First-principles data

We ran r2SCAN ΔSCF on S on O's site in beta-Ga2O3 (C2/m) (charge 0, on the O site with 3 Ga at 1.84 to 1.94 Å, atom: Ga with 3 O at 1.82 to 1.85 Å and 1 S at 2.18 Å, 2.2 Å from the defect) (remark: such values missed their lab check, which had only other elements) and found that its core-level Ga 2p binding-energy shift (relative to the same site in the perfect crystal) is 0.05 eV, its core-level Ga 2p binding-energy shift (relative to the mean over Ga's sites in the perfect crystal) is 0.10 eV, its initial-state part of the Ga 2p shift (relative to the same site in the perfect crystal) is 0.33 eV and its final-state (screening) part of the Ga 2p shift (relative to the same site in the perfect crystal) is -0.28 eV.

We ran r2SCAN+rVV10//rev-vdW-DF2 on Mo(N(CH3)2)4 adsorbed on Mo(111) (remark: the same calculation in rev-vdW-DF2 missed its lab check) and found that its adsorption energy (negative if bound) is -4.00 eV and its formation energy (against Mo(s), CH4(g), NH3(g) and H2(g)) is 6.24 eV.

When a phosphorus dopant on a nitrogen site in wurtzite gallium(III) nitride (charge +1, spin 1/2, about C1 symmetry, nucleus: Ga with 3 N at 1.92 to 1.93 Å and 1 P at 2.23 Å, 2.23 Å from the atom with the most spin) is calculated with PBEsol on HSE06 geometries, the quadrupole coupling eQVzz/h of ⁶⁹Ga is 7.63 MHz and the net spin on the atom (in its Voronoi cell) is 0.004 electrons.

We ran scalar-relativistic ωB97M-V on an isolated pair of neutral Na and Ru atoms (lowest electronic state found, classical scattering by the repulsive part of the potential, by centre-of-mass energy) (remark: not checked against measurements) and found that its momentum-transfer cross section (at 100 eV) is 3.39 Å², its momentum-transfer cross section (at 300 eV) is 1.96 Å², its momentum-transfer cross section (at 1000 eV) is 0.970 Å² and its momentum-transfer cross section (at 3000 eV) is 0.459 Å².

We ran PBEsol on HSE06 geometries on vanadium at a substitutional site in diamond cubic silicon (Fd-3m) (charge -1, spin 1, about Td symmetry, nucleus: V with 4 Si at 2.44 to 2.45 Å, part of the defect and with the most spin) (remark: not checked against measurements) and found that its quadrupole coupling eQVzz/h of ⁵¹V is 0.00 MHz.

We ran rev-vdW-DF2 on the reaction SiH2Cl2* → SiHCl2* + H* on Si-terminated ZrSi2(021) (axes c < a < b) and found that its Si-H distance in the transition state (breaking bond) is 1.63 Å, its magnitude of the transition state's imaginary frequency (rigid slab) is 91 cm-1, its net Bader charge on the adsorbate in the transition state is -0.30 e and its zero-point correction to the forward barrier is -0.04 eV.

When a neutral Cs atom interacting with a neutral Lu atom in vacuum (lowest-energy state found, with respect to the isolated atoms) is calculated with scalar-relativistic r2SCAN (remark: not checked against measurements), the interaction energy (2.6 Å apart) is 0.778 eV, the interaction energy (2.8 Å apart) is 0.151 eV, the interaction energy (3 Å apart) is -0.185 eV and the interaction energy (3.25 Å apart) is -0.369 eV.

We ran rev-vdW-DF2//r2SCAN+rVV10 on the reaction PH3(g) + Cl* → PH2* + HCl(g) (exchange with a surface group; the two bonds swap partners) at a surface Ge atom next to Ge on Cl-terminated Si(001)-(2×1) (2.36 nm² surface cell) (remark: not checked against measurements; includes a rearrangement after desorption) and found that its overall barrier (largest rise from any state to a later one, desorption included) is 0.67 eV.

When HfO2 (polar orthorhombic, Pca2_1) co-doped with La on 3.12% and Sc on 3.12% of cation sites, with charge-compensating vacancies on 1.56% of the O sublattice (no applied stress, one SQS realization with cell contents Hf30LaScO63) is calculated with hybrid DFT (HSE06) (remark: not checked against measurements), the Hill bulk modulus is 208 GPa and the Hill shear modulus is 110 GPa.

We ran HSE06 on r2SCAN geometries on an O atom (bonded to 1 In, 2 Ga and 1 Zn; to 1 In and 2 Ga without the defect; 3.91 Å from the defect) at an O vacancy holding one H (charge -1; as H on metal; the missing O was bonded to 1 In and 3 Zn; nearest metals In at 1.6 Å, In at 1.8 Å, Zn at 2.0 Å, Zn at 3.6 Å and In at 3.9 Å) in amorphous InGaZnO4 (cooled at 270 K/ps) (remark: such values missed their lab check; a learned potential made the glass; metals trap two of the electrons, and in HSE06 such forms are almost never as stable as charge +1; includes a lasting rearrangement of the glass) and found that its quadrupole coupling C_Q of ¹⁷O is 3.46 MHz.

We ran PBEsol on r2SCAN geometries on an extra Ga atom in organosilicate glass (SiCOH) with CH2 as a quarter of its bridges (mean over cells' lowest sites) (remark: not checked against measurements; the glass is a bond-switching model; inside a band) and found that its transition level above valence band (+3/+1) is -0.42 eV.

When gaseous Ni(EtCp)2 (name: bis(ethylcyclopentadienyl)nickel) is calculated with binary-encounter-Bethe (BEB) theory on Hartree-Fock orbitals with an ωB97M-V threshold (remark: not checked against measurements; Hartree-Fock's electronic state may differ from DFT's), the total electron-impact ionization cross section at 8 eV is 0.387 Å², the total electron-impact ionization cross section at 10 eV is 1.47 Å², the total electron-impact ionization cross section at 12 eV is 2.97 Å², the total electron-impact ionization cross section at 15 eV is 5.68 Å², the total electron-impact ionization cross section at 20 eV is 12.3 Å² and the total electron-impact ionization cross section at 30 eV is 22.6 Å².

When the transformation of H2O plus SiH2(OH)(SbH2) into SiH2(OH)2 plus SbH3 under aqueous conditions (1 molar in pure water, molecules treated as undissociated, explicit solvent omitted) is calculated with PBE0-D3(BJ)/SMD//B3LYP-D4 (remark: checked against only a few measurements), the Gibbs energy of reaction at 25 °C is -68.7 kJ/mol.

When a ruthenium interstitial in m-hafnium dioxide (μ_tot(q = 0) = 0 μB, μ_tot(q = -1) = 1 μB, q = 0 in a metastable atomic configuration) is calculated with DFT (r2SCAN) (remark: a lower electronic state was found; one charge is never the lowest (negative U); from an extrapolated curve; such values missed their lab check), the relaxation energy (charge -1, from the geometry of charge 0) is 1.45 eV and the Huang Rhys factor (charge -1, from the geometry of charge 0) is 53.

We ran r2SCAN+rVV10 on Zn/Nb co-doped zinc-blende GaN (8.33% Zn and 4.17% Nb, as fractions of cation sites) (no applied stress, one SQS realization with cell contents Ga42Zn4Nb2N48) (remark: the same calculation in HSE06 missed its lab check) and found that its calculated band gap (counting any defect levels) is 1.33 eV.

When an In atom (neighbours O at 2.07, 2.08, 2.15, 2.17 and 2.31 Å; nearest metal Zn at 2.92 Å; 3.84 Å from the defect) at an O vacancy (charge +1; the missing O was bonded to 2 In and 2 Zn; nearest metals In at 1.8 Å, In at 2.3 Å, Zn at 2.5 Å, Zn at 2.9 Å and Zn at 2.9 Å) in amorphous In-Zn-O with In:Zn = 1:3 is calculated with LAK on r2SCAN geometries (remark: not checked against measurements; a learned potential made the glass; it may ionize in a larger cell; the isotropic part lacks core polarization; this form is never the stable one in HSE06), the isotropic ¹¹⁵In hyperfine coupling is 80.0 MHz, the principal ¹¹⁵In hyperfine value (smallest in size) is 79.0 MHz, the principal ¹¹⁵In hyperfine value (middle in size) is 80.0 MHz and the principal ¹¹⁵In hyperfine value (largest in size) is 82.0 MHz.

We ran transition-state theory with Eckart tunneling on PW6B95-D3(BJ)//ωB97X-D3(BJ) on the gas-phase oxidative addition Co(CH2CHCH2)(CO)2 + Si2H6 → Co(CH2CHCH2)(SiH3)2(CO)2 (remark: the same calculation in ωB97M-V missed its lab check on rates; may be far slower at low pressure) and found that its log10 of the rate constant in cm³ molecule⁻¹ s⁻¹ (100 °C, high-pressure limit) is -19.0, its log10 of the rate constant in cm³ molecule⁻¹ s⁻¹ (200 °C, high-pressure limit) is -18.1, its log10 of the rate constant in cm³ molecule⁻¹ s⁻¹ (300 °C, high-pressure limit) is -17.5 and its log10 of the rate constant in cm³ molecule⁻¹ s⁻¹ (400 °C, high-pressure limit) is -17.0.

When cleavage of free SnHBr⁺ into SnH and Br with the charge retained on the Br fragment is calculated with ωB97M-V//ωB97X-D3(BJ) (remark: not checked against measurements), the dissociation energy at 0 K is 6.00 eV.

When an O atom (bonded to 2 In and 1 Zn; to 3 In and 1 Zn without the defect; 2.77 Å from the defect) at an O vacancy holding one H (charge +1; as H on metal; the missing O was bonded to 1 In, 2 Ga and 1 Zn; nearest metals Ga at 1.8 Å, Zn at 2.0 Å, Ga at 2.3 Å, In at 2.6 Å and In at 3.3 Å) in amorphous 2:1:3 indium-gallium-zinc oxide is calculated with LAK on r2SCAN geometries (remark: such values missed their lab check; a learned potential made the glass), the quadrupole coupling C_Q of ¹⁷O is 3.39 MHz.

We ran HSE06 on r2SCAN geometries on an O atom (bonded to 1 In and 2 Ga at 1.85 to 2.08 Å) in amorphous 4:2:3 indium-gallium-zinc oxide (pristine structure from quench run 4) (remark: such values missed their lab check; a learned potential made the glass) and found that its quadrupole coupling C_Q of ¹⁷O is 6.70 MHz.

When the aqueous cleavage of the Si-N bond of Si(NH2)2(OH)-NHSiH3 (a cluster model of silicon nitride) by water (helped by NH4⁺) (3 additional explicit water molecules, 1 M etchant, associative mechanism) is calculated with ωB97M-V/SMD//B3LYP-D4 (remark: this method missed its lab check; in ωB97M-V/SMD it lies below a neighboring minimum, so is no barrier from that side), the Gibbs energy of the third transition state relative to the separated reactants (H transfer, 25 °C) is 3.0 kJ/mol.

We ran optB88-vdW//rev-vdW-DF2 on the CH3CH* + O* → CH2CH* + OH* step on the (111) surface of Ir (remark: not checked against measurements) and found that its reaction energy (each species adsorbed separately) is -0.01 eV.

When (Zn, Zr)-codoped w-AlN with Zn on 8.33% and Zr on 8.33% of cation sites ((0001) film, biaxial strain ε = -1%, one quasi-random cation arrangement in an Al40Zn4Zr4N48 cell) is calculated with r2SCAN+rVV10, the effective coordination number of N is 3.9 and the mean bond length of N is 1.904 Å.

When the gas-phase reaction CoCl2(tmeda) + H2 → CoHCl(tmeda) + HCl (tmeda: tetramethylethylenediamine) is calculated with ωB97M(2)//PBE0-D3(BJ) (remark: not checked against measurements), the reaction enthalpy at 298 K is 166.9 kJ/mol.

When an aluminum dopant on a germanium site in cristobalite-like germanium diselenide (I-42d) (chemical potentials referenced to the elemental phases) is calculated with rev-vdW-DF2 with HSE06 band edges (remark: not checked against measurements), the formation energy with Fermi level in mid gap is -1.29 eV and the most stable charge with Fermi level in mid gap is -1 e.

We ran ωB97M-V/SMD//B3LYP-D4 on the intermediate in the aqueous oxidation of the Si-Si bond of Si(SiH3)F2-SiH3 (a cluster model of silicon) by peracetic acid (3 further explicit waters, etchant at 1 mol/L, multistep oxidation; at this point: adduct) and found that its Si-Si Wiberg bond order (bond to the leaving group) is 0.90, its intrinsic atomic orbital charge on the central Si is 1.16 e, its intrinsic atomic orbital charge on the leaving Si is 0.32 e and its Si-O Wiberg bond order (new bond) is 0.44.

When the gas-phase reaction TiEt2 → TiEt + Et is calculated with PBE0-D3(BJ) (remark: a ground state's spin is unsure), the bond dissociation enthalpy at 298 K is 233.7 kJ/mol and the reaction entropy at 298 K and 1 bar is 183 J/(mol K).

We ran ωB97M-V/SMD//B3LYP-D4 on the aqueous cleavage of the Si-O bond of Si(OH)-O at a corner of the cage Si4O6, whose other corners bear H (a cluster model of SiO2) by water (3 further explicit waters, in pure water, associative path) (remark: this method missed its lab check) and found that its electronic energy of the reactant complex relative to the separated reactants is -37.7 kJ/mol, its electronic energy of the first transition state relative to the separated reactants (Si-O forms) is -17.9 kJ/mol, its electronic energy of the first intermediate relative to the separated reactants (adduct) is -28.0 kJ/mol, its electronic energy of the second transition state relative to the separated reactants (H transfer) is -11.6 kJ/mol, its electronic energy of the second intermediate relative to the separated reactants (adduct) is -10.6 kJ/mol and its electronic energy of the third transition state relative to the separated reactants (Si-O breaks and H transfer) is 8.1 kJ/mol.

When a silicon vacancy in 3C-silicon carbide (μ_tot(q = 0) = 0 μB, μ_tot(q = -1) = 1 μB, q = -1 in a metastable atomic configuration) is calculated with hybrid DFT (HSE06) (remark: the spin is unsure; may be a broken-symmetry spin state; such barriers missed their lab check, and real ones can be far lower), the classical capture barrier from the configuration-coordinate curves (electron capture at charge 0) is 0.14 eV, the Marcus capture barrier (electron capture at charge 0) is 0.14 eV, the classical capture barrier from the configuration-coordinate curves (hole capture at charge -1) is 1.95 eV and the Marcus capture barrier (hole capture at charge -1) is 1.75 eV.

We ran CCSD(T)//ωB97X-D3(BJ) on the gas-phase dissociative ionization e⁻ + InMe(NH3) → InMe + NH3⁺ + 2 e⁻ (remark: not checked against measurements) and found that its thermochemical threshold energy at 0 K is 10.44 eV.

When Al on Y's site in Al2Y (Fd-3m) is calculated with LAK + defect scattering theory (remark: not checked against measurements), the residual resistivity in the dilute limit is 30.3 μΩ cm per at.%.

When the reaction OH* + AcOH → OAc* + H2O (AcOH = acetic acid) on Cu2O(100) with bridging OH at an areal density of 5.6/nm², standing in for copper's native oxide (cell footprint 1.43 nm², gas pressure set to 10 Pa) is calculated with transition-state theory on r2SCAN+rVV10 (remark: this method missed its lab check on sticking probabilities), the log10 of the net rate per site in s⁻¹, ignoring competing reactions (150 °C) is 4.3, the log10 of the net rate per site in s⁻¹, ignoring competing reactions (250 °C) is 3.6, the log10 of the net rate per site in s⁻¹, ignoring competing reactions (350 °C) is 3.0 and the log10 of the net rate per site in s⁻¹, ignoring competing reactions (450 °C) is 2.5.